Calculated properties

Q: What does DFT (r2SCAN) give for LaScAu4In2 (R-3m)?
A: The interband contribution to ε2 at 3 eV is 9.6 and the interband contribution to ε2 at 5 eV is 8.0.

Q: What does DFT (r2SCAN) give for AuWHf2 (P4/mmm, #123)?
A: The interband contribution to ε2 at 0.5 eV is 58, the interband contribution to ε2 at 0.75 eV is 35, the interband contribution to ε2 at 1 eV is 22, the interband contribution to ε2 at 1.25 eV is 20, the interband contribution to ε2 at 1.5 eV is 18 and the interband contribution to ε2 at 2 eV is 14.

Task: estimate the DFT (r2SCAN) result for InTa6Sb (Pm-3, #200).
Answer: interband contribution to ε2 at 3 eV 18 and interband contribution to ε2 at 5 eV 13

Q: What does DFT (r2SCAN) give for AlIn3Sr (I4mm, #107)?
A: The interband contribution to ε2 at 0.5 eV is 50, the interband contribution to ε2 at 0.75 eV is 20, the interband contribution to ε2 at 1 eV is 16, the interband contribution to ε2 at 1.25 eV is 24, the interband contribution to ε2 at 1.5 eV is 32 and the interband contribution to ε2 at 2 eV is 28.